Computed values

[DFT (PBEsol)] CdAuF₅ in No. 2, with the lattice vectors of CaAuF₅ (remark: doubtful): mean electron effective mass = 1.97 m_e
[MACE-MPA-0 (machine-learned potential)] tin(II) selenide in No. 139: formation energy = -0.4 eV/atom; vs lab value: SnSe (Pnma): formation enthalpy = -21.7 kcal/mol (298 K, hot-zone calorimetry)
[r2SCAN-L] RhPt3 in Pm-3m, +2.4% biaxial strain in the (001) plane: volume = 16 Å³/atom
[HSE06 hybrid DFT] W₃VTe₈ in No. 187: net magnetic moment = 0.1 μB/atom